First-principles data

Compound & Case & Method & Remark & Base-10 logarithm of the per-site reverse rate constant in s⁻¹ at 300 °C and unit coverages & Common logarithm of the reaction probability per surface collision from the gas phase at 300 °C, layer blocking not included \\
\hline
dissociation of adsorbed H$_{2}$ into 2 H adatoms on Rh(211) with CH$_{2}$CHCH$_{2}$ preadsorbed at 2.8 nm⁻² & simulation cell of 1.07 nm² in the surface plane & harmonic transition-state theory on r2SCAN+rVV10//rev-vdW-DF2 & the same calculation in rev-vdW-DF2 missed its lab check on clean surfaces' barriers; the barrier may be too high, as the path starts above the reactants' lowest state; the slab's lower magnetic state isn't used & 6.8 & 0.0 \\